Computed values

formula	symmetry	system	method	remark	result	experimental value
fcc Sr(331) surface	-	-	vdW-DF3-opt2	-	E<sub>vac</sub> − E<sub>F</sub> 2.7 eV	Sr (Fm-3m): work function 2.74 eV (mean of literature values, surface cleanliness less certain)
rock-salt MgS	-	-	r2SCAN+rVV10, averaged at 300 K	-	average effective mass of holes 1.00 m₀	-
ScZr<sub>2</sub>N<sub>3</sub>(103) surface	Immm, No. 71	-	r2SCAN meta-GGA	on (103), with the saddle 0.04 eV below the gas	dissociative adsorption barrier of gas-phase NH<sub>3</sub> (r2SCAN) 0.00 eV	-
rubidium-intercalated graphite (RbC<sub>8</sub>)	-	(001)-oriented surface	the study of adsorption in HSE06+D4 (starting from r2SCAN's structures)	-	adsorption energy of oxygen from HSE06 with the D4 dispersion correction 1.77 eV	-
Ca<sub>3</sub>Mg<sub>2</sub>Ni<sub>13</sub>	R-3m, No. 166	-	r2SCAN meta-GGA	-	magnetic moment per atom 0.2 μB/atom	-
Ca<sub>2</sub>Au<sub>6</sub>Ge<sub>3</sub>(10-10) surface	P-62m, No. 189	differently terminated	r2SCAN meta-GGA	-	specific surface energy 0.8 J/m^2	-
HfTi2N2	Immm	-	r2SCAN meta-GGA	-	mass per unit volume 8.16 g/cm³; energy above the lowest-energy combination of other phases -17 meV/atom; cohesive energy (E<sub>coh</sub>) 6.74 eV per atom; DOS at E<sub>F</sub> 0.40 per eV per atom	-
V<sub>5</sub>Ga<sub>2</sub>C<sub>3</sub>	R-3m, No. 166	-	DFT-LDA	-	magnetic moment per atom 0.0 μB/atom	-
Mg2CdZnS4	I-42m	-	G0W0 with spin-orbit coupling	-	computed band-gap energy 4.1 eV	-
NiAu<sub>2</sub>GeO<sub>4</sub>	P2/m, No. 10	-	r2SCAN+U	with spin-orbit coupling	energy above the lowest-energy combination of other phases 32 meV/atom	-
Bi<sub>4</sub>O<sub>3</sub>(BO<sub>3</sub>)<sub>2</sub>	P2<sub>1</sub>/c, No. 14	-	r2SCAN meta-GGA	-	high-frequency dielectric constant ε<sub>∞</sub> (r2SCAN) 5.00	-
BaSrSb<sub>3</sub>(101) surface	Pnna, No. 52	-	r2SCAN meta-GGA	on (101), N next to Ba and Sr, H to Sb	r2SCAN energy of NH<sub>3</sub> fragments coadsorbed on neighboring sites 0.02 eV	-
Pb16HfTi15O48	Fm-3m	-	r2SCANh	-	mean atomic volume 12 A^3/atom	-
Sc<sub>3</sub>Cu<sub>4</sub>Ge<sub>4</sub>	Immm, No. 71	-	r2SCAN+rVV10	-	elongation of the equilibrium crystal shape 1.03; degree of flatness of the equilibrium particle shape 1.13; proportion of the equilibrium particle surface occupied by the dominant facet type 38 %; area-averaged γ of the equilibrium crystal shape (ECS) 1.65 J/m^2; energy of formation of a 5 nm nanocrystal -0.429 eV per atom; degree of sphericity of the equilibrium crystal habit 0.95	-
Sr2CuO2Cl	R-3m	-	r2SCAN+rVV10	-	K<sub>0</sub> 58 GPa	-
Ti<sub>3</sub>Sn<sub>5</sub>S<sub>12</sub>	Pm, No. 6	-	r2SCAN+rVV10	-	mean atomic volume 22 A^3/atom	-
NdAuGa<sub>3</sub>	I4mm, No. 107	-	r2SCAN meta-GGA	-	mean atomic volume 20 A^3/atom	-
Na<sub>2</sub>Ni<sub>3</sub>O<sub>5</sub>	P-1, No. 2	-	r2SCAN+U	-	highest magnetic moment on any atom 1.63 Bohr magnetons; saturation magnetisation μ_0M_s 0.00 T; min(E<sub>non</sub>-FM) − E<sub>FM</sub> -20 meV per magnetic atom	-
Ti4VGe3	P-31m	-	r2SCAN meta-GGA	-	magnetic moment per atom 0.1 μB/atom	-
Sr<sub>5</sub>Ti<sub>2</sub>N<sub>6</sub>	P-1, No. 2	-	HSE06 hybrid DFT	-	formation enthalpy -1.1 eV per atom	-
Nb<sub>3</sub>Mo<sub>3</sub>SnSi	R3, No. 146	-	r2SCAN meta-GGA	-	K<sub>0</sub> 213 GPa	-
BiInO2	R-3m	(01-12) surface	r2SCAN+rVV10	-	specific surface energy 0.8 J/m^2	-
orthorhombic BeSiN<sub>2</sub>(100) surface	Pna2<sub>1</sub>, No. 33	-	r2SCAN meta-GGA	-	specific surface energy 2.6 J/m^2	-
Y<sub>15</sub>Au<sub>16</sub>In	Fm-3m, No. 225	spin polarisation off	r2SCAN meta-GGA	-	computed band-gap energy 0.0 eV	-
NaGeSbO<sub>5</sub>	C2/c, No. 15	-	r2SCAN+rVV10	-	formation enthalpy -1.9 eV per atom	-
AgIn<sub>2</sub>(100) surface	Fm-3m, No. 225	-	r2SCAN meta-GGA	-	specific surface energy 0.7 J/m^2	-
Cu2 Hg1 Sn1 Te4	No. 121	-	HSE06 with spin-orbit coupling	-	minimum direct gap minus fundamental gap from HSE06 with spin-orbit coupling 0.00 eV; E<sub>g</sub>(HSE06) − E<sub>g</sub>(HSE06+SOC) 0.25 eV	-
SrWO4	P21/c	-	DD-RSH-CAM with spin-orbit coupling	-	computed energy by which the lowest direct gap exceeds the band gap with the DD-RSH-CAM functional 0.07 eV	-
Sc5SiTe4	R-3m	-	r2SCAN+rVV10	-	K<sub>0</sub> 72 GPa	-
LiNi<sub>3</sub>Ga<sub>4</sub>(0001) surface	R-3m, No. 166	-	BEEF-vdW, on RPBE's structures	-	BEEF-vdW hydrogen adsorption energy E<sub>ads</sub> 0.15 eV; ΔE_CO* (BEEF-vdW) -0.45 eV; ΔΔE_ads(H − CO) from DFT with BEEF-vdW 0.59 eV	-
Hf<sub>2</sub>Co<sub>3</sub>Ni<sub>4</sub>(130) surface	C2/m, No. 12	-	r2SCAN meta-GGA	-	E<sub>vac</sub> − E<sub>F</sub> 4.2 eV	-
K<sub>6</sub>MgO<sub>4</sub>	P6<sub>3</sub>mc, No. 186	-	HSE06 hybrid DFT	-	computed band-gap energy 3.2 eV	-